First-principles data

formula; space group; system; method; 1/τ_POP (holes, pure crystal, 300 K) [per ps]; Seebeck coefficient calculated with AMSET at 300 K and a hole concentration of 10¹⁹ cm⁻³ [uV/K]
AuSbTe; C2/c; temperature: 300, bands: hse06, carriers: holes, doping: 19; AMSET without the carriers' screening of phonons (r2SCAN's bands fitted to HSE06's, with spin-orbit coupling); 4.8; 354
TiNiSi; F-43m; temperature: 300, bands: hse06, carriers: holes, doping: 19; AMSET without the carriers' screening of phonons (r2SCAN's bands fitted to HSE06's, with spin-orbit coupling); 12.8; 477
chalcopyrite In0.5Ga0.5As; -; temperature: 300, bands: hse06, carriers: holes, doping: 19; AMSET without the carriers' screening of phonons (r2SCAN's bands fitted to HSE06's, without spin-orbit coupling); 18.1; 330
Te2Se; C2; temperature: 300, bands: hse06, carriers: holes, doping: 19; AMSET without the carriers' screening of phonons (r2SCAN's bands fitted to HSE06's, with spin-orbit coupling); 20.5; 253